First-principles data

Crystal & Symmetry & Case & Method & Remark & Result \\
\hline
2H-MoS2 & P63/mmc & tungsten interstitial (W_{i}), under the most favourable growth conditions for the dopant, Δμ_W = 0 eV relative to the elemental phase & r²SCAN+rVV10 with HSE06 band edges & a lower state may be missing; not checked against measurements & formation energy (E_F = E_g/2) 4.96 eV \\
cubic Au & Fm-3m & free-standing [110] NW (diameter 1.52 nm), 30 atoms per unit cell & r2SCAN meta-GGA & - & N_broken/N_bulk for bonds no longer than 3.5 Å in the ideal cut 17 %; fraction of atoms with CN < CN_bulk in the ideal bulk-truncated structure 53 % \\
isolated neutral He–Ru atom pair & - & lowest-energy electronic state found & scalar-relativistic r²SCAN & - & ΔE from the lowest to the next-lowest electronic configuration found at R = 0.3 Å 0.15 eV; ΔE from the lowest to the next-lowest electronic configuration found at R = 0.45 Å 0.81 eV; ΔE from the lowest to the next-lowest electronic configuration found at R = 0.5 Å 0.57 eV; ΔE from the lowest to the next-lowest electronic configuration found at R = 0.6 Å 0.24 eV; ΔE from the lowest to the next-lowest electronic configuration found at R = 0.7 Å 0.09 eV; ΔE from the lowest to the next-lowest electronic configuration found at R = 0.8 Å 0.09 eV \\
amorphous SiO2 with 4.1 OH/nm² & - & reaction O-SiMe(OMe)2* + H2O → O-SiMe(OH)(OMe)* + MeOH (co-reactant's ligand exchange; following O-H* + SiMe(OMe)3 → O-SiMe(OMe)2* + MeOH; the grafted Si is bonded to one O of the surface), slab model with a 1.45 nm² lateral cell & RPBE//r²SCAN+rVV10 & not checked against measurements; one patch of a glass that a learned potential made & adsorption energy before reaction, E(adsorbed) − E(separated) -0.08 eV; reaction energy with both reactants and products at infinite separation 0.12 eV; overall reaction energy at the best site found, separated reactants to separated products -0.11 eV; E(adsorbed products) − E(separated reactants), before desorption 0.14 eV; desorption energy of the gas-phase product -0.02 eV \\
bare a-InGaZnO4 & - & surface O atom (bonded to Ga and In, and to Cl of the adsorbate; 0.1 Å above the adsorbate-free surface's top heavy atom) beside reacted ClF3 (split into ClF2 (on In and O) and F (on Zn)), at a coverage of 0.86/nm² & PBEsol ΔSCF on r²SCAN+rVV10 geometries & its lab check passed, but had no case like this; one small patch, and a learned potential made the glass; other products may be lower; less sure, as electrons probably drifted into a level that the hole pulls down & O 1s core ionization energy (relative to the vacuum level of the surface with no adsorbate, calibrated using one experimental peak) 539.63 eV; oxygen 1s core-electron binding energy shift (ΔCEBE) from the same level in the substrate 3.54 eV \\
hydrogen-passivated Si(100)-2×1 surface with one hydrogen atom on each dimer atom & - & etch step (*Si)2(*SiH)SiF + HF(g) + H2O(g) → (*Si)(*SiH)SiF2 + *SiH + H2O(g) (HF breaking the Si-Si back bond, with H2O as the proton's relay; biaxially strained by +2%), simulation box with 1.23 nm² in-plane area & r²SCAN+rVV10 & its k-points omit Γ, so the gap may be too wide; the saddle covers only part of the step & calculated transition-state bandgap of the thin slab with surface states 1.33 eV \\
gaseous IrCp(C2Me2)⁺ & - & cation of: (2-butyne)(cyclopentadienyl)iridium & ωB97M-V//ωB97X-D3(BJ) & - & spin degeneracy of the electronic ground state 2 \\
amorphous Al2O3 with 7.2 OH groups/nm² & - & C atom (bonded to 3 H and Si) of intact adsorbed SiMeCl3, at a coverage of 0.90/nm² & r²SCAN on r²SCAN+rVV10 geometries & one small patch, and a learned potential made the glass; the surface is metastable, as it has a lower form; at best metastable, as a reacted form is lower; a bond of the surface opens & initial-state Bader charge of C (no core hole) -0.76 e; final-state Bader charge of C, including the core-hole charge -1.42 e; screening electrons gained by the adsorbate with the core hole (Bader count, which overstates charge transfer) 0.09 \\